Calculated properties

| Compound | Symmetry | Theory | Cell volume per atom [A^3/atom] |
|---|---|---|---|
| AlPbS₂F | P4/mmm | DFT-LDA | 17.0 |